Calculated properties

Compound, Space group, Functional, Result
Li2TlAsBr6, #148, r2SCAN+rVV10, CBM effective mass 0.83 m_0
CaLaPtSi3, #69, r2SCAN, volume-normalized absorption cross section of a small nanosphere in water (400–700 nm) 12 μm²/μm³; volume-normalized absorption cross section of a small nanosphere in water (700–1350 nm) 5.8 μm²/μm³
LiCl, P63mc, r2SCAN, CBM effective mass 0.53 m_0
LiCuPtO4, #74, r2SCAN, electron density-of-states effective mass 6.0 m_0; conduction band effective density of states N_c at 300 K 3.7e+20 cm^-3; energy separation to the next conduction band of the same spin 0.02 eV; hole effective mass m_p* 1.7 m_0; m_h* (DOS) 2.2 m_0; effective density of states in the valence band at 300 K 8e+19 cm^-3
Cu2HgSnTe2Se2, #5, r2SCAN+rVV10, B_0 57 GPa
BaAu4Bi, #216, r2SCAN, nearest-neighbour Au–Au distance 2.90 Å; nearest-neighbour Au–Bi distance 3.41 Å; nearest-neighbour Ba–Au distance 3.41 Å
MgPd6Cu2, #164, r2SCAN, Pd 4d electron count per atom (filled states) 9.5; occupied Pd 4d band centre relative to E_F -2.45 eV; Cu 3d electron count per atom (filled states) 9.8; occupied Cu 3d band centre relative to E_F -1.97 eV
SnTcBr6, #12, HSE06, theoretical E_g (direct) 1.36 eV
Zr2Rh6B, #225, r2SCAN, average Bader volume per Zr atom 12.2 Å³; average Bader volume per Rh atom 16.4 Å³; average Bader volume per B atom 5.7 Å³
SrThN2, P63/mmc, r2SCAN, nearest-neighbour Th–N distance 2.50 Å; nearest-neighbour Sr–N distance 2.79 Å
Rb2Ag2HgCl6, #166, r2SCAN+rVV10, nearest-neighbour Ag–Cl distance 2.45 Å; nearest-neighbour Hg–Cl distance 2.65 Å; nearest-neighbour Rb–Cl distance 3.34 Å
Li4CeSc3Se8, #166, r2SCAN, valence-band separation E_v1 − E_v2 within the VBM spin channel 1.49 eV; separation of the valence-band edges of the two spin channels 1.47 eV